Computed values

compound  symmetry  case  theory  computed band gap [eV]
Ca3ZnO  Pm-3m, #221  -  hybrid DFT (HSE06)  0.00
Pb2SnS3  Immm  +1% biaxial strain in the (010) plane  hybrid DFT (HSE06)  0.44